Calculated properties

crystal	space group	theory	result
Sr5Ca2Bi5	C2/m	r2SCAN+rVV10	DOS at E_F 0.27 per eV per atom
KCuPdSe5	P21/m, no. 11	r2SCAN	potassium 3p occupation number per atom 6.0; mean energy of the filled potassium 3p states measured from the valence band edge -13.74 eV; copper 3d occupation number per atom 9.7; mean energy of the filled copper 3d states measured from the valence band edge -2.10 eV; palladium 4d occupation number per atom 9.1; mean energy of the filled palladium 4d states measured from the valence band edge -2.49 eV